First-principles data

Crystal & System & Functional & Remark & Result \\
\hline
gas-phase reaction BMe2(OEt) → BMe2(OH) + C2H4 & - & ωB97M(2)//PBE0-D3(BJ) & not checked against measurements & reaction enthalpy at 298 K 60.0 kJ mol⁻¹ \\
gas-phase reaction GaH2(NMe2) → GaH3 + MeN=CH2 & - & CCSD(T)//PBE0-D3(BJ) & not checked against measurements & reaction enthalpy at 298 K 149.0 kJ mol⁻¹ \\
gas-phase reaction Si(OCH3)3(CH2CH2CH3) + cyclo[OSiH2OSiH2OSiH2OSiH2] → Si(OCH3)2(CH2CH2CH3)(OSiH2OSiH2OSiH2OSiH2OCH3) & second reactant: a molecular model of a siloxane ring of four Si; surface modeled: silica & PW6B95-D3(BJ)//ωB97X-D3(BJ) & not checked against measurements & enthalpy of reaction at 298 K -43.1 kJ mol⁻¹ \\
gas-phase reaction SiI3N(CH3)2 → SiIN(CH3)2 + I2 & - & ωB97M-V//PBE0-D3(BJ) & not checked against measurements & reaction enthalpy at 298 K 260.4 kJ mol⁻¹ \\
the gas-phase oxygen transfer Pt(CH3)2 + N2O → PtO(CH3)2 + N2 & - & PBE0-D3(BJ)//ωB97X-D3(BJ) & the same calculation in ωB97M-V missed its lab check on transition metals' reaction enthalpies & enthalpy of reaction at 298 K -54.2 kJ mol⁻¹ \\
gas-phase reaction Hhfac → CF3C(OH)CHCO + CF3 & Hhfac: hexafluoroacetylacetone (enol), hfac: hexafluoroacetylacetonate & ωB97M(2)//PBE0-D3(BJ) & not checked against measurements & reaction enthalpy at 298 K 381.0 kJ mol⁻¹ \\
the gas-phase oxidative addition RhCl(CO) + CH3CH2I → Rh(C2H5)ClI(CO) & - & PBE0-D3(BJ)//ωB97X-D3(BJ) & the same calculation in ωB97M-V missed its lab check on transition metals' reaction enthalpies & enthalpy of reaction at 298 K -163.2 kJ mol⁻¹ \\
gas-phase reaction Mo(NEt2)4 → MoH(NEt2)3 + EtN=CHMe & - & ωB97M(2)//PBE0-D3(BJ) & not checked against measurements; a ground state's spin is unsure & reaction enthalpy at 298 K 170.0 kJ mol⁻¹ \\